DFT results

monoclinic Li$_{2}$FeF$_{4}$ in C2/m by r2SCAN+U → formation energy from the elements -2.80 eV/atom
triclinic In$_{2}$RuO$_{5}$ in P1 by r²SCAN → formation energy from the elements -1.52 eV/atom
orthorhombic Sr$_{2}$YCoO$_{5}$ in Pbcm by r2SCAN+U → mass per unit volume 5.35 g/cm3, decomposition energy (negative if stable) 58 meV atom⁻¹
cubic Na$_{7}$NbO$_{6}$ in P2$_{1}$3 by r²SCAN → bulk modulus 49 GPa
tetragonal Hf$_{3}$Si$_{5}$ in I4$_{1}$/amd by r²SCAN → formation energy from the elements -0.64 eV/atom
tetragonal Fe$_{6}$NiRh$_{4}$Ga in I$\bar{4}$m2 by r²SCAN → largest atom-resolved magnetic moment 3.41 μ_B, saturation magnetic polarisation J$_{s}$ 1.70 T, abs(P(E$_{F}$)) 49 %, energy of the lowest non-ferromagnetic order relative to the ferromagnetic state 51 meV per magnetic atom
tetragonal Ni$_{4}$Pd$_{4}$Cu in I4/mmm by r²SCAN → rigidity modulus 68 GPa, E-modulus 183 GPa
tetragonal MoO$_{3}$(SeO$_{2}$)(NO$_{2}$) in I4cm by r2SCAN+rVV10 → calculated energy band gap 0.00 eV